Computed values

crystal & case & theory & remark & total in-plane IR intensity per cell (both components added) [km/mol] \\
\hline
Q³ α-cristobalite SiO$_2$(101) surface (4.9 SiOH nm⁻²) & band of the rock of CH3 bonded to N (mixed with the antisymmetric N-C stretch of CH3 bonded to N; the 4th highest in wavenumber of 4 such; one mode per cell) at the reacting site after the step O-SiMe3* + SiH(NMe2)3 → O-SiH(NMe2)2* + SiMe3(NMe2) (earlier: SiMe3(NMe2) binds at O-H and loses NMe2 as HNMe2), lateral cell size 1.6 nm² & PBEsol & not checked against measurements; the product may have lower forms; rough, from few k-points & 2.2 \\